[MS2] orthorhombic TlSbO₄(1 0 0) surface (Cmmm, #65), slab thickness = 10.3 Å: work function Φ = 6.97 eV
[PET-OMat-S (machine-learned potential)] orthorhombic Fe₃PtNi₄ (Pmmm, #47), neutral Pt vacancy, 32 atoms per supercell, pure elements as reference: formation energy = 1.59 eV
[DFT (LDA)] tetragonal BaNi₂P₄ (I4/mmm, #139): calculated VBM–CBM gap = 0.00 eV
[DFT-r2SCAN] trigonal RbNaPb₂As₂(11-20) surface (P3m1, #156), slab thickness = 10.7 Å: surface energy σ = 0.42 J m-2
[r2SCAN+D3(BJ)] tetragonal Y₃Ge₂(1 0 0) surface (P4/mbm, #127), slab thickness = 7.5 Å: work function Φ = 3.05 eV
[PET-OMat-S (machine-learned potential)] Ni2Cu (I41/amd): mean atomic volume = 11.0 Å^3/atom
[DFT-r2SCAN] monoclinic Fe₆Al₂GaB₆ (C2/m, #12): mean atomic volume = 9.1 Å^3/atom
[DFT-PBEsol] rhombohedral CoRhF₆(11-20) surface (R-3, #148), slab thickness = 9.9 Å: work function Φ = 7.40 eV
[DFT (LDA)] tetragonal Co₅Se₈ (I-4m2, #119), neutral H in an interstitial position, supercell of 26 atoms, under selenium-rich conditions (remark: doubtful: it includes the strain energy of another functional's geometry): formation energy = -0.23 eV
[DFT-PBEsol] Cr₂Rh₂C, (10-11)-cut slab, film thickness ~9 Å, plane indexed on the ordered lattice, Mo replacing the outermost Cr atoms: work function Φ = 4.53 eV
[HSE06+D3] trigonal La₂SnI₂ (P-3m1, #164), freestanding sheet, 1 ML: mean nearest-neighbour distance = 3.256 Å, distance between the outermost atomic planes = 7.510 Å, lattice parameter a = 4.627 Å
[DFT-PBEsol] hexagonal DyCd₂ (P6/mmm, #191): density of states within about 0.2 eV of the Fermi energy = 2.674 states/eV per atom, ⟨vF⟩ = 1.320 10⁵ m/s, spin polarization around the Fermi energy = -75.88 %, largest atomic spin magnetic moment = 4.655 μ_B
[DFT-r2SCAN] gamma-CuTi-type TiAg: lattice parameter a = 2.893 Å, cell parameter along the c axis = 8.183 Å, density ρ = 7.550 g/cm^3, mean nearest-neighbour distance = 2.838 Å, smallest interatomic separation = 2.783 Å; vs expt.: a = 4.11 Å (tP4)
[DFT-PBEsol] Ti₃Te, (111)-cut slab, ~7 Å thick: lattice parameter a = 5.776 Å, mean nearest-neighbour distance = 2.806 Å, distance between the outermost atomic planes = 5.090 Å
[DFT-PBEsol] VMo2 (Cmcm), (010) surface, 13.0 Å film: work function Φ = 4.61 eV
[PET-MAD-S 1.6 (machine-learned potential)] rock-salt magnesium selenide (Fm-3m, #225), Mg-site Lu, 1/27 substitution: substitution energy E_sub = -1.72 eV
[PBEsol+SOC] EuCd2Sb2 (P-3m1), (0001) surface, 22.3 Å film: largest atomic spin magnetic moment = 6.571 μ_B, largest magnitude of the atomic orbital moment μL = 0.233 μ_B
[r2SCAN-L] orthorhombic LuNiAl₂(0 0 1) surface (Cmcm, #63), slab thickness = 13.5 Å: work function Φ = 4.06 eV
[PET-OMat-S (machine-learned potential)] tetragonal Fe₃Co₄Al (P4/mmm, #123), Co-site Mn, 1/16 substitution: substitution energy E_sub = 0.61 eV
[DFT-r2SCAN] cubic YScAgCu(1 1 0) surface (F-43m, #216), slab thickness = 7.2 Å: work function Φ = 3.35 eV
[MACE-MPA-0 (machine-learned potential)] rhombohedral Cu₂Ni₃Ge₂ (R-3m, #166): mean atomic volume = 12.6 Å^3/atom
[PBEsol+DMFT] Heusler GdPd₂In: largest screened d-shell local moment in the paramagnetic phase = 0.019 μ_B, maximum short-time (τ = 0) d-shell moment = 0.730 μ_B, QP mass enhancement = 1.011
[DFT-HSE06] SrMg2Zn2In2 (R-3m), (11-20) surface, 6.9 Å film (remark: doubtful): density of states within about 0.2 eV of the Fermi energy = 0.324 states/eV per atom
[DFT-r2SCAN] monoclinic MgZr₄Se₈ (C2/m, #12), Se-site Te (site 1 of 3), 1/16 substitution: lattice parameter a = 13.12 Å, length of lattice vector b = 7.570 Å, cell parameter along the c axis = 9.306 Å, average bond length at the dopant site (4 nearest neighbors) = 2.915 Å, ΔV_atom/V_atom = 1.578 %
[r2SCAN+D3(BJ)] Hf3TiSe8 (P-3m1), Br substituting for Se (site 3 of 4), 1 in 24: lattice parameter a = 3.714 Å, average bond length at the dopant site (3 nearest neighbors) = 2.804 Å, ΔV_atom/V_atom = 0.632 %
[DFT-PBEsol] monoclinic Ba₂V₃O₉ (P2₁, #4), vanadium-site Bi (site 3 of 3), 1/6 substitution: calculated largest Eg near the Fermi energy = 1.069 eV, calculated highest occupied to lowest unoccupied eigenvalue gap = 1.069 eV
[DFT-r2SCAN] L10 AuCu (P4/mmm, #123), Cu-site Cr, 1/16 substitution: density of states within about 0.4 eV of the Fermi energy = 0.303 states/eV per atom, spin polarization around the Fermi energy = 1.68 %, total spin moment ms of the cell = 4.055 μ_B, largest atomic spin magnetic moment = 3.784 μ_B
[DFT-r2SCAN] Hf₂ZrS₄Se₂, neutral Hf vacancy (site 2 of 2) in a sheet, 36-atom host supercell: distance between the outermost atomic planes = 3.731 Å, average nearest-neighbor outward relaxation at the defect site = -0.104 Å, maximum host-atom displacement = 0.827 Å
[r2SCAN+SOC] cubic YPdAuIn(1 1 0) surface (F-43m, #216), slab thickness = 4.8 Å (remark: doubtful: it includes the strain energy of another functional's geometry): surface energy σ = 1.01 J m-2
[DFT-r2SCAN] HfZr2C3 (I4/mmm): density of states within about 0.2 eV of the Fermi energy = 0.121 states/eV per atom
[TASK] α-manganese molybdate (remark: not the ground state): largest atomic spin magnetic moment = 4.583 μ_B
[DFT-r2SCAN] tetragonal Mg₃Y₂(1 1 0) surface (P4/mmm, #123), slab thickness = 10.5 Å: surface energy σ = 0.96 J m-2